Computed values

| Formula | Space group | System | Functional | Result |
|---|---|---|---|---|
| orthorhombic MgIn2O4 (magnesium indium oxide) | Cmcm | - | r2SCAN | lowest optical phonon at the zone centre (negative if imaginary) -71.23 cm⁻¹; mean electronic relative permittivity 4.200; long-wavelength refractive index (mean over directions) 2.050 |
| tetragonal CdGa2SnAs4 | I-42m | - | r2SCAN | lowest optical phonon at the zone centre (negative if imaginary) 59.94 cm⁻¹; mean lattice thermal conductivity at 300 K 11.85 W/(m K); lattice thermal conductivity across the c axis at 300 K 12.02 W/(m K); lattice thermal conductivity along the c axis at 300 K 11.50 W/(m K); mean lattice thermal conductivity at 300 K with a single isotope of each element 12.09 W/(m K) |
| tetragonal AgScGeS4 | I-4 | - | r2SCAN | lowest optical phonon at the zone centre (negative if imaginary) 48.56 cm⁻¹ |
| tetragonal SrIn4 | I4/mmm | lattice fixed to that of KIn4 | PBEsol | lowest optical phonon at the zone centre (negative if imaginary) 15.26 cm⁻¹ |
| monoclinic CsBr2 | C2/m | - | PBEsol | lowest optical phonon at the zone centre (negative if imaginary) 14.77 cm⁻¹ |
| tetragonal Ba2Ag2SeTeH2 | P4mm | - | PBEsol | lowest optical phonon at the zone centre (negative if imaginary) 38.42 cm⁻¹; mean electronic relative permittivity 7.979; long-wavelength refractive index (mean over directions) 2.825 |
| AgCuGa2Te3S | Cm | +3% biaxial strain in the (001) plane, other dimensions held | PBEsol | lowest optical phonon at the zone centre (negative if imaginary) 48.49 cm⁻¹ |
| CaFeF6 | R-3 | - | CHGNet 0.3.0 (machine-learned potential) | lowest optical phonon at the zone centre (negative if imaginary) 71.02 cm⁻¹ |
| monoclinic Pb2Sn2S3Se | Cm | - | SevenNet-l3i5 (machine-learned potential) | lowest optical phonon at the zone centre (negative if imaginary) -28.39 cm⁻¹ |
| tetragonal LaNaOSe | P4/nmm | - | PBEsol | lowest optical phonon at the zone centre (negative if imaginary) 57.49 cm⁻¹; mean electronic relative permittivity 5.527; long-wavelength refractive index (mean over directions) 2.351; birefringence (extraordinary less ordinary index) -0.113 |
| TaTi3Si4 | Pm | - | SevenNet-l3i5 (machine-learned potential) | lowest optical phonon at the zone centre (negative if imaginary) 130.2 cm⁻¹ |
| rhombohedral Nb2W5 | R-3m | (0001)-plane biaxial strain: +0.5% | PET-MAD-S 1.6 (machine-learned potential) | lowest optical phonon at the zone centre (negative if imaginary) 116.8 cm⁻¹ |
| monoclinic KSc2NbO6 | C2/m | - | PBEsol | lowest optical phonon at the zone centre (negative if imaginary) -114.2 cm⁻¹; mean electronic relative permittivity 4.652; long-wavelength refractive index (mean over directions) 2.157 |
| orthorhombic InNbO4 (indium niobate) | Pnc2 | (001)-plane biaxial strain: -2.4% | r2SCAN | lowest optical phonon at the zone centre (negative if imaginary) 129.7 cm⁻¹; mean electronic relative permittivity 4.754; long-wavelength refractive index (mean over directions) 2.180 |
| NbIr | P2/m | - | HSE06 | lowest optical phonon at the zone centre (negative if imaginary) 75.90 cm⁻¹ |
| Li2BiSbSe4 | P2/m | on the lattice of Li2BiSbS4 | r2SCAN+D3(BJ) | lowest optical phonon at the zone centre (negative if imaginary) 52.22 cm⁻¹ |